Calculated properties

| Formula | Space group | Theory | Result |
|---|---|---|---|
| Nb2HfScC4 | R3m | DFT-r2SCAN | absolute value of the nuclear quadrupole coupling constant of hafnium 409 MHz; position of the highest-frequency peak in the hafnium NQR spectrum 87.6 MHz |
| Ra2BiI | R-3m | r²SCAN+rVV10 | density of states effective mass for electrons 1.0 m_e; conduction-band effective DOS at room temperature 2.5e+19 cm⁻³; energy difference between the first and second conduction bands 1.30 eV; hole effective mass mh* 2.4 m_e; DOS effective mass m*_DOS (holes) 11 m_e; VB effective density of states at room temperature 8.5e+20 cm⁻³ |
| GaIr4Y2Ge3 | P-4m2 | DFT-r2SCAN | shear modulus G 43.5 GPa; modulus of elasticity 120 GPa; Poisson ratio (ν) 0.38; crystallographic density Dx 11.6 g cm⁻³; bulk modulus 173 GPa; universal anisotropy factor AU 0.32 |
| CNAS (NbAl3Ca3Si2O14) | - | r²SCAN+SOC | VB spin splitting 10 meV; CB spin splitting 0.00 meV |
| Ti3CoC | Cmcm | DFT-r2SCAN | average Bader volume per Ti atom 10.5 Å³; average Bader volume per Co atom 20.6 Å³; average Bader volume per C atom 13.3 Å³ |
| Co3Mn4Y2C3 | C2/c | DFT-r2SCAN | nearest-neighbour bond length d(Mn–C) 1.94 Å; nearest-neighbour bond length d(Y–C) 2.37 Å; dNN(Co–Co) 2.58 Å |
| Nb2ZrB4 | Immm | DFT-r2SCAN | electric field gradient (EFG) Vzz at zirconium nuclei 2.95 ×10²¹ V/m²; ηQ(Zr) 0.04; absolute value of the nuclear quadrupole coupling constant of zirconium 12.5 MHz; position of the highest-frequency peak in the zirconium NQR spectrum 3.76 MHz; electric field gradient (EFG) Vzz at niobium nuclei 4.41 ×10²¹ V/m²; ηQ(Nb) 0.01 |
| Ho3Co2Ge3 | Cmcm | DFT-r2SCAN | average Bader volume per Ho atom 16.6 Å³; average Bader volume per Co atom 16.2 Å³; average Bader volume per Ge atom 22.3 Å³ |
| La11Mg9Ag4 | Cmmm | DFT-r2SCAN | average Bader volume per La atom 30.4 Å³; average Bader volume per Mg atom 26.3 Å³; average Bader volume per Ag atom 35.8 Å³ |
| BaAg4In2 | I4/mcm | DFT-r2SCAN | electric field gradient (EFG) Vzz at barium nuclei 15.7 ×10²¹ V/m²; ηQ(Ba) 0.00; absolute value of the nuclear quadrupole coupling constant of barium 89.7 MHz; position of the highest-frequency peak in the barium NQR spectrum 44.8 MHz; electric field gradient (EFG) Vzz at silver nuclei -5.08 ×10²¹ V/m²; ηQ(Ag) 0.59 |
| KV5Se8 | Cm | DFT-r2SCAN | shear modulus G 31.7 GPa; modulus of elasticity 79.7 GPa; Poisson ratio (ν) 0.26; crystallographic density Dx 5.14 g cm⁻³; bulk modulus 54.3 GPa; universal anisotropy factor AU 0.38 |
| Y3Co8Sn4 | P63mc | DFT-r2SCAN | d ln M/d ln V 1.19; bulk modulus 113 GPa |
| ZnMg2Y | Cmcm | DFT-r2SCAN | electric field gradient (EFG) Vzz at yttrium nuclei 4.61 ×10²¹ V/m²; ηQ(Y) 0.38; electric field gradient (EFG) Vzz at magnesium nuclei -0.65 ×10²¹ V/m²; ηQ(Mg) 0.07; absolute value of the nuclear quadrupole coupling constant of magnesium 3.15 MHz; position of the highest-frequency peak in the magnesium NQR spectrum 0.944 MHz |
| Pb2AgNaCl6 | R3 | r²SCAN+rVV10 | calculated smallest direct band-gap energy Eg,dir 3.79 eV; calculated fundamental gap including spin–orbit effects 2.81 eV |
| CaLa8Co2 | C2/m | DFT-r2SCAN | volume-normalized absorption cross section of a small nanosphere in water (400–700 nm) 17 μm²/μm³; volume-normalized absorption cross section of a small nanosphere in water (700–1350 nm) 4.6 μm²/μm³ |
| In6RhNiBa2 | R-3m | DFT-r2SCAN | volume-normalized absorption cross section of a small nanosphere in water (400–700 nm) 15 μm²/μm³; volume-normalized absorption cross section of a small nanosphere in water (700–1350 nm) 3.8 μm²/μm³ |